First-principles data

With r²SCAN ΔSCF, we obtain for a Ga atom (with a share of the trapped electrons; neighbours O at 1.88, 1.98 and 2.04 Å; nearest metal Ga at 2.63 Å; 1.52 Å from the defect) at an O vacancy (charge 0; the missing O was bonded to 3 Ga; nearest metals Ga at 1.5 Å, Ga at 1.6 Å, Ga at 2.5 Å, Ga at 3.3 Å and Ga at 3.3 Å) in amorphous Ga2O3 (remark: not checked against measurements; a learned potential made the glass) a Ga 2p chemical shift in binding energy, referenced to the average of all Ga sites in the defect-free film of -0.41 eV. Calculations on the nearest metal to an H on metal at interstitial H (charge -1) in low-density a-InGaZnO₄ (ρ = 4.75 g/cm³) with r²SCAN ΔSCF (remark: not checked against measurements; a learned potential made the glass; without the cell's charged background, about 0.2 eV higher per unit of positive charge; some sites aren't minima in HSE06; some sites include a lasting rearrangement of the glass; most sites probably have a lower form) yield a mean Ga 2p core-level binding-energy shift over 15 Ga sites (relative to the Ga mean in the defect-free film) of -0.29 eV, a Ga 2p binding energy minus its mean value in the defect-free film (minimum over 15 Ga sites) of -0.73 eV, a Ga 2p binding energy minus its mean over Ga atoms in the defect-free film, highest of 15 sites where the atom in question is Ga of -0.02 eV, a Ga 2p XPS binding energy shift from the gallium average of the defect-free film, mean of the 11 sites coordinated to 3 O and 1 H of -0.29 eV, a Ga 2p XPS binding energy shift from the gallium average of the defect-free film, mean of the 4 sites coordinated to 4 O and 1 H of -0.30 eV and a mean In 3d core-level binding-energy shift over 10 In sites (relative to the In mean in the defect-free film) of -0.19 eV. Calculations on a Ga atom (neighbours O at 1.83, 1.84, 1.85 and 1.86 Å; nearest metal Ga at 3.05 Å; 2.5 Å from the defect) at interstitial H (charge +1; as a hydroxyl; nearest metals Ga at 2.3 Å, Ga at 2.4 Å, Ga at 2.5 Å, Ga at 2.5 Å and Ga at 3.1 Å) in amorphous oxide of Ga and Zn in the atomic ratio 5:1 with HSE06 ΔSCF on r²SCAN geometries (remark: not checked against measurements; a learned potential made the glass; without the cell's charged background, about 0.2 eV higher per unit of positive charge) yield a Ga 2p chemical shift in binding energy, referenced to the average of all Ga sites in the defect-free film of 0.37 eV. With r²SCAN ΔSCF, we obtain for F on As's site in zinc-blende GaAs (F-43m) (charge +2, atom: Ga with 1 F at 2.06 Å and 3 As at 2.42 to 2.49 Å, 2.1 Å from the defect) (remark: such values missed their lab check, which had only other elements; one k-point can split like atoms by about 0.3 eV) a Ga 2p core-level shift (CLS) referenced to the ideal bulk crystal of 0.99 eV, a Ga 2p BE shift due to initial-state effects, relative to the perfect lattice of 0.77 eV and a screening contribution to the Ga 2p binding-energy shift with respect to the pristine crystal of 0.22 eV.